1. InGa2Al3N6 (space group P3m1): HSE06@PBE theoretical electronic band gap 2.24 eV